Calculated properties

Q: What does BLYP give for AlP (P42/mnm)?
A: The calculated lowest direct bandgap is 2.076 eV.
In the lab, AlP (phase not stated) shows a smallest direct gap of 3.62 eV (77 K).

Task: estimate the DFT-PBEsol result for monoclinic In3S6Sc2Y (C2/m) (remark: without LO-TO splitting).
Answer: highest optical phonon frequency at Γ 292 cm⁻¹

Q: What does PET-OMat-S (machine-learned potential) give for LaIrSb (P63/mmc)?
A: The volume per atom is 25 Å³/atom.

Task: estimate the WC result for rhombohedral SbSc3Se2Te4 (R3m) (remark: doubtful: it includes the strain energy of another functional's geometry).
Answer: formation energy per atom -1.1 eV per atom

Task: estimate the optB88-vdW result for tetragonal AlLaLi2O4 (I-42m) (+2.4% (110) biaxial strain).
Answer: volume per atom 12 Å³/atom

Q: What does OFR2 give for tetragonal Ba2O4Ta (I4/mmm) (at a pressure of 6 GPa)?
A: The density of states within about 0.2 eV of the Fermi energy is 0.292 states/eV per atom.

Q: What does DFT-r2SCAN give for monoclinic Ag2HgSe3SiTe (Cm) (-0.75% (001) biaxial strain)?
A: The first-shell Se bond distance (max.) is 2.760 angstrom and the strain along the (001) plane normal is 1.011 %.

Q: What does PET-OMAD-S (machine-learned potential) give for α-quartz silicon dioxide (at a pressure of 1.5 GPa)?
A: The bulk modulus K is 37 GPa.
Experimentally, SiO2 (trigonal, P3121) at ambient pressure has a bulk modulus of 38 GPa (polycrystal, 293 K).

Q: What does HSE06+D3(BJ) give for orthorhombic F5N2P (Immm)?
A: The formation energy per atom is -2.0 eV per atom.

Q: What does BEEF-vdW give for orthorhombic Ag2AuTi (Fmmm)?
A: The density of states within about 0.4 eV of the Fermi energy is 1.041 states/eV per atom, the spin polarisation near the Fermi level is 39.95 % and the largest single-site spin moment (m_max) is 0.777 μ_B.

Task: estimate the PET-OMAD-S (machine-learned potential) result for trigonal Al2BaH2 (P-3m1).
Answer: bulk modulus K 39 GPa

Q: What does SevenNet-0 (machine-learned potential) give for CuPt-ordered GaAlAs2 (R3m)?
A: The volume per atom is 24 Å³/atom.